1. Bi2Mg2Sr (No. 164): DFT-PBEsol ΔHf -0.62 eV per atom
2. AlGa3N2P2 (No. 35): DFT (LDA) (remark: doubtful: it includes the strain energy of another functional's geometry) ΔHf -0.49 eV per atom